Calculations on α-SnCsBr₃ with hybrid DFT (HSE06) yield a computed smallest direct gap of 1.254 eV.
Calculations on 21R-SiC (R3m) (+2% biaxial strain in the (0001) plane) with DFT (PBEsol) yield a computed smallest direct gap of 2.798 eV. Experimentally, unstrained SiC (cubic, F-43m) has a smallest direct gap of 6.0 eV (300 K).
Calculations on LiTlSn2As4 (I-4) (at 3 GPa) with GLLB-SC yield a computed smallest direct gap of 0.446 eV.
Calculations on anti-Ruddlesden-Popper Ba₄Sb₂O (+3% uniaxial strain parallel to [110]) with PBE+D3(BJ) yield a computed smallest direct gap of 0.947 eV.